a Si dangling bond (backed by three N) with Sb in place of the Si near the interface of Si3N4 on the polar faces of Al0.25Ga0.75N, 5.1 Å into the amorphous Si3N4 from interface 2, the N face, (000-1), of Al0.25Ga0.75N against Si3N4; DFT-HSE06 (remark: one site in one model; shallow levels aren't counted; its depth differs with its charge); equilibrium charge state with EF = E_VBM of Al₀.₂₅Ga₀.₇₅N: 2 e; stable charge q at the Al₀.₂₅Ga₀.₇₅N conduction-band edge Fermi level position: -2 e